According to PET-OMAD-S (machine-learned potential), Cd substituting for Ga (site 2 of 2) in BaGa2 (space group P4/nmm) (1 in 16) has an energy of substitution of 0.4 eV.